{"compound": "rutile-phase TiO2 containing 2 Al in place of Ti and 1 vacant O site per 8 formula units", "system": "lowest-energy configuration found, (101) film coherently strained to RuO2, space group P1", "method": "r2SCAN+rVV10", "remark": "not checked against measurements; the film keeps a shear from its dopants' order", "strain applied to the film plane via the basal-plane lattice parameter (tension positive) [%]": -1.49, "film in-plane strain set through cell parameter c (positive in tension) [%]": 5.16}
{"compound": "rutile-phase TiO2 containing 2 Al in place of Ti and 1 vacant O site per 8 formula units", "system": "lowest-energy configuration found, (101) film coherently strained to MoO2, space group P1", "method": "LDA", "remark": "not checked against measurements; the film keeps a shear from its dopants' order", "strain applied to the film plane via the basal-plane lattice parameter (tension positive) [%]": 6.89, "film in-plane strain set through cell parameter c (positive in tension) [%]": -5.78}
{"compound": "rutile TiO2 with 2 La for Ti and 1 O vacancy in 8 formula units", "system": "lowest arrangement found, (101) film clamped to the lattice of MoO2, space group P1", "method": "LDA", "remark": "not checked against measurements; the rutile cell is probably only metastable; the rutile cell is partly reconstructed; for one orientation of the dopants; the film keeps a shear from its dopants' order", "strain applied to the film plane via the basal-plane lattice parameter (tension positive) [%]": -2.96, "film in-plane strain set through cell parameter c (positive in tension) [%]": -9.04}